First-principles data

| formula | system | method | remark | activation barrier relative to the adsorbed reactant [eV] |
|---|---|---|---|---|
| decomposition of adsorbed CH$_{2}$ to adsorbed CH and adsorbed H on silicon-terminated HfSi(210) (indexed with b < c < a) | - | r2SCAN+rVV10//rev-vdW-DF2 | the same calculation in rev-vdW-DF2 missed its lab check | 1.06 |
| surface dissociation step CH$_{3}$C(CH)CH$_{3}$* + * → CH$_{3}$C(C)CH$_{3}$* + H* on Al/Ru-terminated RuAl(110) | - | rev-vdW-DF2 | this method missed its lab check | 0.26 |
| reaction Ti(cyclo[CCHCHCHCH])(N(CH3)2)3* → Ti(N(CH3)2)3* + cyclo[CCHCHCHCH]* on Si/Ti-terminated C54-TiSi2(131) (axes a < b < c) | - | RPBE//rev-vdW-DF2 | an adsorbate's ring lies on the surface, and has nearly left its metal; the barrier may be too low, as DFT didn't follow the whole path | 0.55 |
| the reaction Si3H8* → SiH3SiH2SiH2* + H* on Si-terminated Mo3Si(110) precovered with 7.4 Br per nm² | 1.35 nm² cell | RPBE//rev-vdW-DF2 | it may split as it lands; the layer rearranges into a higher form than its reference, and a lower one may exist; only an estimate, as no saddle converged; the reactant is unbound in this method, so this means little | 2.07 |
| surface reaction NbF$_{5}$_ad → NbF$_{4}$_ad + F_ad on Si-terminated NbSi$_{2}$(10$\bar{1}$2) in the presence of 5.2 coadsorbed I per nm² | simulation cell of 1.53 nm² in the surface plane | rev-vdW-DF2 | this method missed its lab check on clean surfaces' barriers; the saddle is mainly another motion than the bond's breaking | 0.42 |
| reaction Mo(N(CH3)2)4* → Mo(CH3NCH2)(N(CH3)2)3* + H* on Si-terminated tetragonal MoSi2(112) precovered with 4.8 I per nm² | simulation cell of 1.65 nm² in the surface plane | RPBE//rev-vdW-DF2 | includes a transfer of charge that depends on the cell, and is probably overstated; the layer rearranges into a higher form than its reference, and a lower one may exist | 2.23 |
| decomposition of surface-bound MoO$_{2}$I$_{2}$ to surface-bound MoO$_{2}$I and I on Mo(110) with 14.3 coadsorbed Al atoms per nm² | simulation cell of 1.12 nm² in the surface plane | rev-vdW-DF2 | this method missed its lab check on clean surfaces' barriers; it may split as it lands | 0.39 |
| H atom transfer from adsorbed CHCHCHCHC to the Si-terminated Mo$_{5}$Si$_{3}$(110) surface, leaving CCHCHCHC* | - | RPBE//rev-vdW-DF2 | - | 0.51 |